Al-substituted Si₃Ge (P-4m2, 1.04% of Si atoms replaced, dopant density 3.8×10²⁰ cm⁻³), ordered alloy, periodic array of neutral dopants, site beside 2 Si and 2 Ge, at the undoped r2SCAN lattice, site symmetry mm2, no spin-orbit coupling by LAK on r²SCAN geometries (remark: not checked against measurements; another form is close in energy, and other methods may prefer it) => Fermi level penetration into the valence band (rigid bands of the pure host, same hole density) 0.182 eV, g(EF) of the undoped host in the rigid-band model at equal hole concentration 3.4e+21 per eV per cm³